compound, space group, method, formation energy per atom [eV per atom]
ZrTiCN, "R3m, rhombohedral", r2SCAN, -1.45